DFT results

SnTa₂O₆ in P4, no. 75 | r2SCAN with the gap of HSE06, with independent particles | largest principal refractive index at 532 nm 2.29
GeTa₂O₆ in C2/c, no. 15 | r2SCAN with the gap of HSE06, with independent particles | largest principal refractive index at 532 nm 2.47
BaPbTi2O6 in R3m | r2SCAN with the gap of HSE06, with independent particles | largest principal refractive index at 532 nm 2.50